Simulation summary

r2SCAN+rVV10 run on one S atom on free-standing monolayer h-BN with a 21.8° tilt grain boundary of pentagons and heptagons containing B–B bonds, the relaxed defect's two sides differ, and one is called the upper (remark: bonds of the sheet break open; a lower site may be missing; the atom probably desorbs more easily than it passes) finished: zero-point correction to the barrier to pass through the sheet from where it lands (from above) = 0.00 eV
r2SCAN+rVV10 run on single C atom on a freestanding 1H-MoS2 monolayer with one S vacancy in the top surface (remark: bonds of the sheet break open; new bonds form within the sheet; a lower site may be missing; only between two bound sites, not for getting free) finished: zero-point correction to the barrier to pass through the sheet from where it lands (from above) = -0.02 eV